Computed values

## orthorhombic ZrSCl [Pmmn]
DFT (PBEsol) results
magnetization M: 0.0 Bohr magnetons per atom

## rhombohedral Na<sub>3</sub>TbTl<sub>4</sub> [R3m]
r2SCAN meta-GGA results
calculated density: 8.00 g cm⁻³
electronic DOS g(E<sub>F</sub>): 0.394 per eV per atom

## rock-salt MnN [Fm-3m]
r2SCAN meta-GGA results
computed energy gap: 0.0 eV

## monoclinic OsPS [P2<sub>1</sub>/c]
r2SCAN, of the electrons alone, at long wavelengths results
refractive index (RI): 3.892
birefringence magnitude: 0.151

## tetragonal AlZrTe [P4/nmm]
r2SCAN meta-GGA results
volume per atom: 22 Å³ per atom

## hexagonal Zr<sub>2</sub>InN [P6<sub>3</sub>/mmc]
r2SCAN meta-GGA results
magnetization M: 0.0 Bohr magnetons per atom

## rhombohedral Li<sub>3</sub>BaCu<sub>2</sub>Si<sub>2</sub> [R-3m], wavelength: 633, thickness: 10
r2SCAN meta-GGA results
minimum plasma energy over polarizations: 1.37 eV
ratio of the second-largest to the largest principal plasma energy: 1
optical transmission window width above the lowest-energy plasmon: 0.00 eV
reflectance (633 nm): 47 %
−ε′/ε″ (633 nm): 0.00
L*: 76

## cubic CaCoSn<sub>3</sub> [Pm-3m]
r2SCAN meta-GGA results
maximum local magnetic moment: 0.79 μB
spontaneous magnetization: 0.07 T
absolute spin polarisation at the Fermi level: 18 %
E(lowest non-FM order) − E(FM): 30 meV per magnetic atom

## rhombohedral ScGeS<sub>3</sub> [R-3]
r2SCAN+rVV10 results
magnetization M: 0.0 Bohr magnetons per atom

## monoclinic Ta<sub>2</sub>O<sub>3</sub>(C<sub>2</sub>O<sub>4</sub>)<sub>2</sub> [C2/m]
r2SCAN+rVV10 results
calculated density: 4.18 g cm⁻³
energy relative to competing phases: 132 meV atom⁻¹
energy of cohesion: 6.53 eV per atom

## trigonal BaSb<sub>2</sub>O<sub>6</sub> [P-31m]
r2SCAN, of the electrons alone, at long wavelengths results
refractive index (RI): 1.799
birefringence magnitude: 0.132

## monoclinic Y<sub>2</sub>Br<sub>3</sub> [C2/m]
HSE06 hybrid DFT results
computed energy gap: 1.2 eV